DFT results

Task: estimate the GGA-PBEsol result for a Ge substitutional on Pd in FeSi-type PdAl (1 out of 16).
Answer: D(E) averaged from about 0.4 eV below to about 0.4 eV above E_F 0.214 states/eV per atom

Task: estimate the HSE result for a Se substitutional on N in Li8N2Te [#109] (1 out of 8).
Answer: ΔE_sub -0.27 eV

Q: What does GGA-PBEsol give for HfSe [I41md]?
A: The average volume per atom is 18.8 Å^3/atom.

Q: What does r²SCAN give for intermetallic Y3Ni2Au2 [#2]?
A: The cell parameter a is 3.821 Å, the lattice parameter b is 5.645 Å, the c-axis lattice parameter is 7.755 Å, the density is 8.793 g cm⁻³, the mean nearest-neighbour distance is 2.634 Å and the mean Y–neighbor distance (8 nearest neighbors) is 3.000 Å.

Q: What does HSE give for a (100) slab of intermetallic SrNbIr [#129] (9.1 Å thick film)?
A: The D(E) averaged from about 0.2 eV below to about 0.2 eV above E_F is 0.818 states/eV per atom.

Task: estimate the HSE result for the uranium bismuth oxide UBi2O6 [#164].
Answer: computed smallest valence-to-conduction band gap at the same k-point 3.255 eV

Q: What does r²SCAN-L give for In4Te3S [#42] (remark: doubtful: the cell and its end members may not have kept one structure)?
A: The ΔE_mix vs. I4/mcm InTe and I4/mcm InS is 18.19 meV/atom.

Task: estimate the HSE result for a (101) slab of intermetallic Ag3Cu2 [#123] (11.1 Å thick film).
Answer: vacuum work function 4.13 eV

Q: What does HSEsol+SOC give for a (110) slab of intermetallic NbW2Mo [#225] (4.5 Å thick film) (remark: doubtful: it includes the strain energy of another functional's geometry)?
A: The surface energy is 3.40 J/m².

Task: estimate the rev-vdW-DF2 result for Ni10SnSiSe4 [#65].
Answer: average volume per atom 14.8 Å^3/atom

Task: estimate the GGA-PBEsol result for the (101) surface of Ta4CoSi [P4/mcc] (5.8 Å film).
Answer: vacuum work function 4.26 eV

Task: estimate the SevenNet-l3i5 (machine-learned potential) result for intermetallic Rh5CuAl4 [#123].
Answer: elastic stiffness coefficient c44 85.47 GPa, Hill-averaged Poisson ratio 0.365, polycrystalline longitudinal elastic wave velocity v_l 5.759 km/s, polycrystalline transverse sound velocity 2.658 km/s and Debye temperature (elastic) 373.8 K

Task: estimate the MVS result for a sheet of SbBO3 [P-1] (4 layers).
Answer: electron affinity (EA) 2.57 eV

Task: estimate the r²SCAN result for a (110) slab of intermetallic NbFeIrAl [#216] (6.4 Å thick film).
Answer: D(E) averaged from about 0.2 eV below to about 0.2 eV above E_F 0.627 states/eV per atom, spin polarization P close to the Fermi level -13.54 % and largest on-site spin moment 2.671 Bohr magnetons

Q: What does OFR2 give for a Ca substitutional on Ba (site 1 of 2) in barium scandium ruthenium oxide Ba3ScRu2O9 [#164] (1 out of 6) (remark: doubtful: it includes the strain energy of another functional's geometry)?
A: The ΔE_sub is 0.70 eV.

Task: estimate the DFT-LDA result for a (100) slab of nickel tin arsenide Ni8SnAs2 [#2] (12.3 Å thick film).
Answer: vacuum work function 5.01 eV